Calculations on BaCaI4 (Cmmm, No. 65) with r2SCAN yield a lattice constant a of 11.00 Å, a b of 11.02 Å, a unit-cell edge length c of 4.910 Å, a ρ of 3.822 g/cm^3, a mean nearest-neighbor separation of 3.201 Å and an average distance between Ba and its 6 nearest neighbours of 3.432 Å.

Calculations on ScPdAg (I4mm, No. 107) (using the ScAuAg cell parameters) with rev-vdW-DF2 yield a D(E) averaged from about 0.2 eV below to about 0.2 eV above EF of 0.612 states/eV per atom and a mean carrier speed at the Fermi energy of 4.147 10⁵ m/s.